Sr₄NTe₂ (I4/mmm) / r²SCAN+rVV10 / shear elastic modulus: 17.4 GPa / elastic modulus (E): 45.5 GPa / Poisson's ratio (μ): 0.30 / volumetric mass density: 4.77 g/cm3 / bulk modulus −V(∂P/∂V): 38.1 GPa / Ranganathan–Ostoja-Starzewski anisotropy index: 1.3
GaAuTi₂ (P4/mmm) / DFT (r2SCAN) / resistivity × MFP, worst axis: 34.9 ×10⁻¹⁶ Ω m²
RbMgUTe3 (P21/m) / r²SCAN+rVV10 / energy above hull (E_hull): 30 meV per atom / cohesive energy (E_coh): 3.84 eV per atom / volumetric mass density: 5.28 g/cm3
CdHg₂MgS₄ (I4̄2m) / r²SCAN+rVV10 / hole effective mass in the ab plane: 0.83 m0 / hole effective mass along c: 1.0 m0
Mg4MnTe5 (I-4) / r²SCAN+rVV10 / net magnetic moment μ: 0.00 μB per atom
CoO2 (C2/m) / r²SCAN+U / electron mass parallel to the b-axis: 3.9 m0 / effective electron mass at 10° to the a direction: 21 m0
MnAgRbTe₂ (Cmme) / r²SCAN+rVV10 / Mn spin moment magnitude (with SOC): 4.26 μB
Sr3Pd2Sn7 (Cmmm) / DFT (r2SCAN) / reflectance at 450 nm: 50 % / reflectance at 550 nm: 55 % / reflectance at 633 nm: 58 % / reflectance at 650 nm: 59 %
YCaSi₂ (Amm2) / DFT (r2SCAN) / calculated E_gap: 0.00 eV
Y2Au4Zn (C2/m) / DFT (r2SCAN) / formation energy per atom: -0.72 eV per atom
FeRh5Pd2 (I4/mmm) / DFT (r2SCAN) / EFG V_zz (Fe): -1.09 ×10²¹ V/m² / iron electric field gradient (EFG) asymmetry parameter: 0.00 / EFG V_zz (Pd): 1.07 ×10²¹ V/m² / palladium electric field gradient (EFG) asymmetry parameter: 0.00 / abs(C_Q) for Pd: 17.1 MHz / frequency of the uppermost Pd NQR line: 5.12 MHz
indium(III) nitrate (In(NO₃)₃) (Cc) / r²SCAN shifted to the HSE06 gap / index of refraction at 589 nm along a principal axis tilted 15° from a: 1.57 / 589 nm refractive index for polarization 47° off the c-axis: 1.62 / n_b(589 nm): 1.62